Simulation summary

Task: estimate the r2SCAN result for an P atom occupying an Ti site in amorphous TiB$_{2}$ (site-averaged) (remark: a learned potential made the glass).
Answer: Bader charge of P -0.60 e, Bader volume of P 15.5 Å³, magnetic moment of P 0 μB and distance from P to its nearest atom 1.97 Å

Task: estimate the r²SCAN on r²SCAN+rVV10 geometries result for a surface P atom (bonded to 3 In, and to N of the adsorbate; 0.3 Å below the adsorbate-free surface's top heavy atom) beside reacted Sn(NMe2)4 (split into C6H18N3Sn (on In) and C2H6N (on P)) on bare (110) face of InP (0.68 nm⁻² coverage) (remark: other products may be lower).
Answer: Bader charge of P (ground state) 0.10 e and Bader charge of P (with the core hole, counting its charge) -0.12 e

Q: What does r2SCAN give for P on N's site next to interstitial Li in wurtzite GaN (space group P63mc) (charge +1, atom: P with 4 Ga at 2.21 to 2.23 Å and 1 Li at 2.54 Å, part of the defect)?
A: The Bader charge of P (ground state) is -1.09 e.

Q: What does r²SCAN on r²SCAN+rVV10 geometries give for a P atom (bonded to 3 H, and to Hf of the surface) of intact adsorbed PH3 on amino-functionalized (001) facet of monoclinic-phase HfO$_{2}$, carrying 3.8 NH$_{2}$ bridges and 3.8 OH bridges per nm² (0.95 nm⁻² coverage) (remark: the surface is metastable, as it has a lower form)?
A: The Bader charge of P (ground state) is 1.45 e, the Bader charge of P (with the core hole, counting its charge) is 0.39 e and the adsorbate's gain of Bader electrons with the core hole (which overstates the charge transfer) is 0.21.

Q: What does r2SCAN give for the V$_\text{Ga}$–N$_\text{P}$ complex in 3C-GaP (charge -3, atom: P with 3 Ga at 2.31 to 2.32 Å, 2.1 Å from the defect)?
A: The Bader charge of P (ground state) is -0.68 e and the change in the Bader charge of P (from the perfect crystal) is 0.12 e.

Task: estimate the r2SCAN result for the V$_\text{O}$–P$_\text{Si}$ complex in zircon-type HfSiO$_{4}$ (charge -1, atom: P with 2 O at 1.65 Å and 1 Si at 2.36 Å, part of the defect).
Answer: Bader charge of P (ground state) 0.93 e